| formula | case | theory | remark | harmonic wavenumber [cm-1] |
|---|---|---|---|---|
| Cl/Si(001)-(2×1) | band of the symmetric Ge-H stretch of GeH3 bonded to Ge (one mode per cell) at the reacting site after the step GeH4(g) + Cl* → GeH3* + HCl(g) (at a surface Ge atom next to Si), cell area 2.4 nm² | PBEsol | the product may have lower forms | 2092 |